HSE06 predicts that a substitutional P impurity at the O site (P_O) in SrZnC2O6 (R-3) (1 out of 24) has a lattice parameter a of 4.944 Å, a c of 17.10 Å, a mean separation between the doped site and its nearest neighbour (NN) of 1.786 Å and a volume change per atom of 3.621 %.

MVS gives a (11-20)-oriented AlSiCN surface (P3m1) (slab thickness = 6.2 Å) an IP of 5.5 eV.

PET-OMat-S (machine-learned potential) gives a (100)-oriented Y4InSe3 surface (I4/mmm) (slab thickness = 8.7 Å) a surface energy σ of 0.5 J m⁻².

rVV10 predicts that Al substituting for In (4-fold site) in In2Te3 (P1) (1 in 14) has a substitution energy E_sub of -0.3 eV.